Calculated properties

r²SCAN run on beta-brass (CuZn) (Pm-3m) (remark: without LO-TO splitting) finished: highest Γ-point phonon frequency = 208 cm⁻¹